DFT (PBEsol) run on TlPbI2Br (P4/mmm) finished: energy relative to the Pmmm phase = 32.78 meV atom⁻¹, harmonic mean of the directional hole effective masses = 0.102 m₀
DFT (PBEsol) run on CsPbI2Br perovskite (P4/mmm) finished: energy relative to the Pmmm phase = -10.91 meV atom⁻¹
WC run on L12 Cu3Al (Pm-3m) (remark: doubtful: it includes the strain energy of another functional's geometry) finished: energy relative to the Pmmm phase = -37.40 meV atom⁻¹
PET-OMAD-S+D3(BJ) (machine-learned potential) run on Mg3ZnO4 (P4/mmm) finished: energy relative to the Pmmm phase = 0.49 meV atom⁻¹